Task: estimate the RPBE//rev-vdW-DF2 result for the reaction 49/6 NiAl(s) + Ni(acac)2(g) → 11/6 Ni5Al3(s) + 4/3 Al2O3(s) + 13/2 C(s) + 7/2 CH4(g) (acac: acetylacetonate) (remark: this method missed its lab check, putting depositions too far uphill).
Answer: reaction energy from total electronic energies -11.12 eV, free energy change of the reaction at 200 °C, 1 bar of each gas -12.04 eV, free energy change of the reaction at 300 °C, 1 bar of each gas -12.17 eV and free energy change of the reaction at 400 °C, 1 bar of each gas -12.30 eV

Task: estimate the harmonic transition-state theory on r²SCAN+rVV10//rev-vdW-DF2 result for SiH3SiH2SiH2* dissociation to SiH2SiH2* + SiH3* on NbSi2(10-12)-Si (remark: the same calculation in rev-vdW-DF2 missed its lab check on barriers).
Answer: log₁₀ of the forward rate constant kf (s⁻¹) at 200 °C 10.1, log₁₀ of the forward rate constant kf (s⁻¹) at 300 °C 10.6 and log₁₀ of the forward rate constant kf (s⁻¹) at 400 °C 10.9